Calculations on a Ni-for-Ga substitution (NiGa) in MAX-phase Ti₂GaN (1 in 8) with HSE06 yield a mean density of states in a window of roughly ±0.4 eV centred on EF of 0.322 states/eV per atom. With r2SCAN+SOC, we obtain for a Ta-for-Nb substitution (TaNb) in Cs₂RbNbOF₅ in I4mm, #107 (1 in 4) (remark: doubtful: a missing or small moment may come from starting with too little spin, or none) a mean density of states in a window of roughly ±0.4 eV centred on EF of 0.281 states/eV per atom. With r2SCAN+SOC, we obtain for Rh₂Al₃ in P-3m1, #164 a mean density of states in a window of roughly ±0.2 eV centred on EF of 0.550 states/eV per atom. With r²SCAN, we obtain for Bi substituting for Nb in a sheet of NbS2 (1 in 12) a mean density of states in a window of roughly ±0.4 eV centred on EF of 0.372 states/eV per atom.